The reaction O-Hf(NEtMe)3* + H2O → O-Hf(NEtMe)2(OH)* + HNEtMe (co-reactant's ligand exchange; following O-H* + Hf(NEtMe)4 → O-Hf(NEtMe)3* + HNEtMe; the grafted Hf is bonded to one O and one OH of the surface) on SiO₂(101) surface (α-cristobalite) bearing 4.9 OH/nm² as single silanols (1.63 nm² surface cell) was studied in r2SCAN+rVV10, where its length of the new Hf-O bond in the product equals 2.01 Å and its length of the new H-O bond in the product equals 1.00 Å.